DFT results

Within PBEsol, the band of the twist of CH2 bonded to two C (the higher in wavenumber of 2 such; one mode per cell) at the reacting site after the step O-H* + SiMe3(NC4H8) → O-SiMe2(NC4H8)* + CH4 on hydroxylated (101) face of α-cristobalite SiO₂ with 4.9 OH nm⁻² present as single silanols (cell area 1.6 nm²) (remark: not checked against measurements; the product may have lower forms; rough, from few k-points) is found to have an infrared intensity per cell, sum of the two in-plane polarizations of 9.3 km/mol.
The band of the rock of CH3 bonded to Al (the 2nd highest in wavenumber of 4 such; one mode per cell) at the reacting site before the step AlMe2* → AlMe* + Me* (earlier: AlMe3 monomer dissociates at its bond to Me) on bare amorphous InGaZnO4 (1.2 nm² cell) was studied in PBEsol (remark: not checked against measurements; one small patch, and a learned potential made the glass), where its surface-normal component of the infrared intensity per cell equals 15 km/mol.
The band of the N-H stretch of NH bonded to Hf and Si (one mode per cell) at the reacting site after the step N-H* + Hf(NEtMe)4 → N-Hf(NEtMe)3* + HNEtMe on Si(100)-2×1 saturated with one NH₂ and one H per dimer (NH₂ groups aligned on one side of the row) (cell area 1.2 nm²) was studied in PBEsol (remark: not checked against measurements; the product may have lower forms; rough, from few k-points), where its infrared intensity per cell, sum of the two in-plane polarizations equals 23 km/mol.
Within rev-vdW-DF2, the band of the Hf-O stretch of O bonded to Hf and Si (mixed with the bend of SiH bonded to Hf and two O; the lower in wavenumber of 2 such; one mode per cell) at the reacting site after the step O-H* + SiH3(NSi2H6) → O-SiH3* + disilazane on hydroxylated monoclinic HfO2(-111), with 2.3 terminal OH and 2.3 bridging OH per nm² (1.3 nm² cell) (remark: not checked against measurements; the product may have lower forms; less sure, as it couples to atoms that were held) is found to have a surface-normal component of the infrared intensity per cell of 1.1 km/mol.